Simulation summary

With DFT (PBEsol), we obtain for tetragonal Cs₂I₃BrF₂ [I4mm, #107] an E_f of -1.52 eV atom⁻¹.